Calculated properties

We ran GGA-PBEsol on Ca₂Ag(101) [I4/mcm] (12.2-Å-thick slab) and found that its work function Φ is 2.87 eV.